Computed values

With r2SCAN+U+rVV10, we obtain for orthorhombic potassium iron fluoride (K3Fe8F24) in Cmmm, #65 (remark: the magnetic order is undecided) a largest site-resolved magnetic moment of 4.06 Bohr magnetons, a magnetisation μ0M of 0.00 T, a magnitude of the spin polarisation P at the Fermi energy of 0.0 % and a min(E_non-FM) − EFM of -49 meV per magnetic atom. With rev-vdW-DF2, we obtain for orthorhombic indium oxide bromide (InOBr) in Pmmn, #59 a computed ΔE (lowest direct gap − fundamental gap, free-standing 1L) of 0.11 eV, a single-layer E_vac − E_VBM (E_vac − EF for a metal) of 7.30 eV, a vacuum potential step across an isolated monolayer of 0.00 eV, a computed band gap increase from bulk to freestanding monolayer of 0.34 eV and a net magnetic moment per unit area of a freestanding monolayer of 0 μB per nm².